DFT results

adsorbed AlCl3 on Mo(321) by r2SCAN+rVV10//rev-vdW-DF2 (remark: the same calculation in rev-vdW-DF2 missed its lab check; some starts fell apart, so it may be short-lived) => surface binding energy of the adsorbate, E<sub>b</sub> (negative if bound) -3.89 eV, energy of formation from Al(s), HCl(g) and H<sub>2</sub>(g) -7.01 eV
W(NtBu)2(NMe2)2 adsorbed on amorphous SiO2 with 4.1 OH per nm², molecular adsorption, coverage 0.34 nm⁻² by ωB97M-V//r2SCAN+rVV10 (remark: the same calculation in r2SCAN+rVV10 missed its lab check; one small patch, and a learned potential made the glass; the surface is metastable, as it has a lower form) => adsorption energy, negative when adsorption is favourable -1.27 eV